compound, space group, functional, calculated minimum direct band gap [eV]
AgSnF₆, P1̄, DFT-HSE06, 2.97